[RS-DDH] ordered Sr2Zn0.5Cd0.5Si2OS6 (space group P-4, #81), uniaxial [100] strain of +1%: calculated smallest direct gap = 5.148 eV
[GW (G₀W₀@PBEsol)] AlGeTe3 (space group P-31m, #162): calculated smallest direct gap = 1.646 eV
[HSE06] ramsdellite TiO2 (space group Pnma, #62), uniaxial [010] strain of +1.5%: calculated smallest direct gap = 4.224 eV, hole mass (harmonic mean over directions) = 1.566 m_e, energy relative to the unstrained cell = 2.799 meV/atom, uniaxial stress, positive in tension = 5.208 GPa; vs experiment: unstrained TiO2 (anatase, I41/amd): smallest direct gap 3.5 eV, hole mass 0.8 m_e
[AM05] ordered K0.5Na0.5Sr0.5Ca0.5I3 (space group R3, #146), uniaxial [11-20] strain of -1%: calculated smallest direct gap = 4.377 eV
[HSE06] Sr2CN2F2 (space group P-3m1, #164): calculated smallest direct gap = 4.983 eV
[HISS+SOC] CBr4 (space group I-42m), at 3 GPa: calculated smallest direct gap = 4.498 eV, hole mass (harmonic mean over directions) = 1.059 m_e
[LDA] Y3Sc2InN6 (space group Pmm2, #25): calculated smallest direct gap = 0.449 eV
[LDA] SnPt3S3Se5 (space group Pm, #6), biaxially strained by -1% in the (001) plane: calculated smallest direct gap = 0.790 eV
[sX-LDA] RhPS (space group Pmn21, #31): calculated smallest direct gap = 1.566 eV
[HSE06] Rb2Ag2HfTe4 (space group C2/m): calculated smallest direct gap = 0.476 eV
[HSE12s] TiPtS2Se2 (space group Pm, #6): calculated smallest direct gap = 0.982 eV
[B3PW91] BaAl2TiO6 (space group R32): calculated smallest direct gap = 3.384 eV